Computed values

At the ωB97M-V/SMD//B3LYP-D4 level, the intermediate in the aqueous cleavage of the Si-C bond of SiF3-CH2SiH3 (a cluster model of SiC or SiCO) by two HF (3 further explicit waters, etchant at 1 mol/L, its parts already together, associative path; at this point: adduct) shows a WBI of the Si–C bond to the leaving group of 0.78, an intrinsic atomic orbital (IAO) charge on the Si center of 1.94 e and a leaving-carbon IAO charge of -1.13 e.